{"formula": "amorphous Al0.47B0.29Ti0.24Ox", "xc": "r2SCAN+rVV10", "remark": "a learned potential made the glass", "mass per unit volume [g/cm3]": 3.022, "Young modulus [GPa]": 113.843, "mean number of nearest neighbours around a cation": 4.412, "average bond length d_avg [Å]": 1.759, "energy of formation [eV/atom]": -3.018}